We ran G0W0 from r2SCAN on wittichenite BiCu3S3 (r2SCAN-optimized structure) and found that its calculated band gap is 1.60 eV. As measured, it has a band gap of 1.2 eV (wittichenite).